Simulation summary

Crystal & Space group & Method & Result \\
\hline
Ti3V2Si3 & P6_3/mcm & r²SCAN & volume per atom 14.3 Å^3/atom \\
Fe5Si & P-3m1 & r²SCAN & lowest E_f (antisite pair) 0.04 eV \\
Pr24Mg7Nb & P4/mmm & r²SCAN & ΔH_f 0.02 eV atom⁻¹ \\
La2Pt3Si & Pmc2_1 & r²SCAN & ΔH_f -1.18 eV atom⁻¹ \\